Simulation summary

HSE06 run on orthorhombic Cu2SiS3 [Imm2], (010) surface plane, 10.8 Å thick layer finished: ionization potential = 5.35 eV
PBEsol run on monoclinic Rb2Ti6O13 [C2/m], neutral O vacancy defect (v_O) (site 3 of 7), 42-atom host supercell finished: cell spin magnetic moment = 2 Bohr magnetons, maximum spin magnetic moment on a single atom = 0.194 Bohr magnetons
HSE06 run on La6Pd13Zn4 [Im-3m] finished: N(E) within ~0.4 eV of EF = 0.323 states/eV per atom
HSE06 run on tetragonal LaSnSe [I4/mmm], (100) surface plane, 8.4 Å thick layer finished: N(E) within ~0.2 eV of EF = 0.386 states/eV per atom
PET-OMAD-S (machine-learned potential) run on Au2SnSb [R-3m] finished: lowest zone-center optical phonon frequency (negative if imaginary) = 75.61 cm⁻¹
r2SCAN run on Ga4Al3P2As5 [Cm], neutral As vacancy (site 5 of 5), 42-atom cell finished: cell spin magnetic moment = 1 Bohr magnetons, maximum spin magnetic moment on a single atom = 0.171 Bohr magnetons
PBEsol run on cooperite (PtS), with +1.5% equibiaxial strain applied parallel to (001) finished: a-axis lattice constant = 3.522 Å, lattice parameter c = 6.009 Å [measured: unstrained PtS (tetragonal, P42/mmc): a = 3.477 Å]
LDA run on monoclinic Ga2NAs [Pm] finished: N(E) within ~0.4 eV of EF = 0.104 states/eV per atom